| Compound | System | Functional | Remark | Areal density of Hf(film)–Mo(electrode) contacts [per nm²] | min. contact length (film Hf to electrode Mo) [Å] | Mean contact distance d(Hf_film–Mo_electrode) [Å] | Areal density of Zr(film)–Mo(electrode) contacts [per nm²] | min. contact length (film Zr to electrode Mo) [Å] | Mean contact distance d(Zr_film–Mo_electrode) [Å] |
|---|---|---|---|---|---|---|---|---|---|
| a shorted capacitor of polar (Pca21) Hf0.5Zr0.5O2 (001) between Mo(110) electrodes | 8 cation planes thick, ordered alloy, bcc Mo strained to fit the film, abrupt single-domain model, polarization counted from cubic fluorite, with 1/2 N added for each outermost cation at its top interface, polarized away from the top interface, at the interface that the polarization points away from | r2SCAN+rVV10 | not checked against measurements | 11.4 | 3.00 | 3.46 | 10.1 | 3.06 | 3.36 |